First-principles data

Q: What does r2SCAN give for ringwoodite (Mg2SiO4)?
A: The electronic permittivity by r2SCAN is 2.90.

Q: What does r2SCAN give for NbON (Pca21)?
A: The electronic permittivity by r2SCAN is 9.62.